Computed values

## Hg<sub>2</sub>Pt<sub>3</sub>Zn<sub>2</sub> (C2/m, No. 12)
DFT-LDA results
atomic volume: 17 Å3/atom

## Cs3Mo2O8 (C2/m)
r2SCAN+U results
atomic volume: 22 Å3/atom

## CFTh<sub>2</sub> (R-3m, No. 166)
r2SCAN+rVV10 results
shear elastic modulus: 68 GPa
Young's modulus: 173 GPa

## AlClGa<sub>2</sub>HP<sub>3</sub> (C2/m, No. 12)
G0W0 from r2SCAN results
calculated fundamental band gap from G₀W₀: 2.67 eV

## NdAgCl4 (P3)
r2SCAN+rVV10 (on a learned potential's structures, which DFT didn't relax again where its forces were small, with any size correction from that potential's own relaxations) results
E<sub>m</sub>(V_Cl) along the lowest-barrier path: 0.43 eV

## TiO(SeO4) (P4/n), (121) surface
r2SCAN+U+rVV10 results
surface energy γ: 0.8 J/m^2

## BeSe<sub>7</sub>TeZn<sub>7</sub> (P3m1, No. 156)
r2SCAN meta-GGA results
atomic volume: 23 Å3/atom

## NdRbS<sub>2</sub> (P6<sub>3</sub>mc, No. 186)
r2SCAN meta-GGA results
remark: 4f moments left out
net magnetic moment μ: 0.0 μ_B/atom

## CsSc<sub>3</sub>Te<sub>4</sub> (P-3m1, No. 164)
r2SCAN+rVV10 results
atomic volume: 30 Å3/atom

## Mo<sub>2</sub>Ru<sub>2</sub>ScTi<sub>2</sub> (0001) surface (R-3m, No. 166)
r2SCAN meta-GGA results
surface energy γ: 2.4 J/m^2

## Bi<sub>13</sub>InPd<sub>7</sub> (21-31) surface (R3, No. 146)
RPBE results
energy of adsorption of COOH (GGA-RPBE): 0.15 eV
energy of adsorption of HCOO (GGA-RPBE): -0.78 eV
ΔE_COOH* − ΔE_HCOO* calculated with RPBE: 0.93 eV

## Na<sub>8</sub>O<sub>6</sub>Sn (R-3, No. 148)
G0W0 with spin-orbit coupling results
calculated E<sub>gap</sub>: 4.5 eV

## Cu<sub>2</sub>O<sub>9</sub>Si<sub>4</sub> (P2<sub>1</sub>/c, No. 14)
r2SCAN+U+rVV10 results
atomic volume: 14 Å3/atom

## Ba2MoO3F4 (Cc)
r2SCAN meta-GGA results
net magnetic moment μ: 0.0 μ_B/atom

## In<sub>2</sub>O<sub>3</sub> (P-3, No. 147)
r2SCAN+rVV10 results
density: 6.61 g/cc
E<sub>compound</sub> − E<sub>competing</sub> phases: 179 meV/atom
cohesive energy: 4.50 eV per atom
observed: In2O3 (Ia-3): cohesive energy 4.46 eV per atom (heats of formation); In2O3 (bcc, Ia-3): density 7.18 g/cm³

## Ga<sub>2</sub>NbRh<sub>3</sub> (P4/mmm, No. 123)
r2SCAN meta-GGA results
shear elastic modulus: 104 GPa
Young's modulus: 270 GPa

## Bi<sub>2</sub>CsHfTa<sub>16</sub> (P4mm, No. 99)
r2SCAN+rVV10 results
density: 14.87 g/cc
E<sub>compound</sub> − E<sub>competing</sub> phases: 65 meV/atom
cohesive energy: 7.32 eV per atom
D(E<sub>F</sub>): 1.06 per eV per atom

## Pt<sub>3</sub>Y<sub>5</sub> (P6<sub>3</sub>/mcm, No. 193)
r2SCAN meta-GGA results
density: 8.94 g/cc
E<sub>compound</sub> − E<sub>competing</sub> phases: 41 meV/atom
cohesive energy: 5.75 eV per atom
D(E<sub>F</sub>): 0.90 per eV per atom

## Bi<sub>2</sub>HgO<sub>4</sub> (C2/m, No. 12)
r2SCAN+D4 results
E<sub>compound</sub> − E<sub>competing</sub> phases: 24 meV/atom

## BaInO<sub>6</sub>SrTa (R3, No. 146)
r2SCAN meta-GGA results
enthalpy of formation: -3.0 eV per atom

## SnGe5 (P-1), (-121) surface
r2SCAN+rVV10 results
surface energy γ: 1.1 J/m^2

## Ni<sub>5</sub>Zn<sub>8</sub> (I-43m, No. 217)
DFT-LDA results
enthalpy of formation: -0.2 eV per atom

## Ag<sub>2</sub>HgSeSiTe<sub>3</sub> (Cm, No. 8)
r2SCAN+rVV10 results
density: 6.42 g/cc
E<sub>compound</sub> − E<sub>competing</sub> phases: 45 meV/atom
cohesive energy: 2.91 eV per atom

## BiCs<sub>4</sub>F<sub>12</sub>Pb<sub>2</sub>Tl (P-1, No. 2)
PBE0 results
enthalpy of formation: -2.5 eV per atom